r²SCAN predicts that neutral $\mathrm{Pd_{Lu}}$ in In1 Lu1 Pd1 (P31m) (27-atom simulation cell, with respect to the elemental phases) has a formation energy of 1.6 eV.
SCAN gives a neutral H interstitial in B2PAs (P-4m2) (32-atom cell, from the pure elements) (remark: doubtful: it includes the strain energy of another functional's geometry) a formation energy of 2.3 eV.
MACE-MPA-0 (machine-learned potential) predicts that neutral $\mathrm{V_{Hf}}$ in C1 Hf1 N1 Zr1 (P3m1) (36-atom simulation cell, with respect to the elemental phases) has a formation energy of 5.8 eV.
r²SCAN gives a neutral Ni vacancy (site 4 of 4) in Pt3Ni5Si8 (Cm) (32-atom cell, from the pure elements) (remark: doubtful: it includes the strain energy of another functional's geometry) a formation energy of 1.6 eV.
PBE predicts that a neutral Se interstitial in 2H-NbSe2 (P63/mmc) (24-atom cell, Nb-rich) (remark: doubtful: it includes the strain energy of another functional's geometry) has a formation energy of 3.2 eV.
MACE-MPA-0 (machine-learned potential) gives neutral $\mathrm{H_{i}}$ in Mo1 N2 Nb1 (P6$_3$/mmc) (32-atom simulation cell, with respect to the elemental phases) a formation energy of 1.3 eV.
PBE+D3(BJ) predicts that neutral $\mathrm{S_{Se}}$ in Mo1 S3 Se1 W1 (P3m1) (24-atom simulation cell, with respect to the elemental phases) has a formation energy of -0.6 eV.
PBE gives neutral $\mathrm{V_{Ga}}$ (site 3 of 4) in Ga4 In1 P4 Sb1 (Cm) (30-atom simulation cell, with respect to the elemental phases) (remark: doubtful) a formation energy of 3.8 eV.
PBE predicts that neutral $\mathrm{V_{Si}}$ in Ge1 Pt2 Si1 Ti2 (R3m) (24-atom simulation cell, with respect to the elemental phases) (remark: doubtful: it includes the strain energy of another functional's geometry) has a formation energy of 3.8 eV.
PET-OMAD-S (machine-learned potential) gives neutral $\mathrm{Ge_{i}}$ in Ge3 Pb1 Si2 (P3m1) (24-atom simulation cell, with respect to the elemental phases) a formation energy of 0.8 eV.
PET-OMAD-S+D3(BJ) (machine-learned potential) predicts that a neutral Na vacancy (13-fold site) in Na2Cu4S3 (C2/m) (36-atom cell, from the pure elements) has a formation energy of 2.3 eV.
LDA predicts that a neutral Ge-on-Si antisite (site 2 of 3) in Ge7Si3 (Cm) (30-atom cell, Si-rich) (remark: doubtful: it includes the strain energy of another functional's geometry) has a formation energy of -0.1 eV.